Computed values

HSE06+D3(BJ) gives Ti5SSe5Te4 (P3m1) (remark: doubtful: it includes the strain energy of another functional's geometry) a formation energy of -1.10 eV per atom. In the lab, unstrained SnO2 (P42/mnm) shows a static permittivity of 12.5. DFT-PBEsol predicts that anatase-type tin(IV) oxide (with the lattice vectors of ZrO2) has a static dielectric constant of 10.1. hybrid DFT (HSE06) gives RhRuSr2O6 (R-3) (remark: doubtful: it includes the strain energy of another functional's geometry) a formation energy of -1.86 eV per atom. vdW-DF3-opt1 gives H8As2ClF (F-43m) a volume of 11.3 Å³ per atom. DFT (LDA) predicts that Rb2MnCl6 (Fm-3m) (spins up-up-down-down) has a magnetic moment of 0.00 μB per atom. DFT (r2SCAN) gives ZnGaMn4 (Cmmm) a volume of 11.4 Å³ per atom. When SiO2 (amorphous, fused silica) is measured, the band gap is 8.9 eV. DFT (LDA) gives α-cristobalite silicon(IV) oxide a calculated band gap of 5.60 eV. DFT (r2SCAN) gives W2Hf2N3 (Imm2) a volume of 11.9 Å³ per atom. HSE06+BSE gives C3BrN (P21/m) (at 2 GPa) a binding energy of the lowest direct exciton of 1.950 eV and a refractive index at 589 nm with excitons of 2.130. DFT (r2SCAN) predicts that BaY2Hg4 (Immm) has a density of states within about 0.2 eV of the Fermi level of 0.692 states/eV per atom. hybrid DFT (HSE06) gives InScN2 (P-6m2) a calculated band gap of 1.24 eV. hybrid DFT (HSE06) predicts that CuPt7 (Fm-3m) has a density of states within about 0.2 eV of the Fermi level of 0.701 states/eV per atom.